formula, symmetry, theory, theoretical band gap [eV]
tetragonal Pb₂TiSnO₆, P4/mmm, PBEsol, 2.2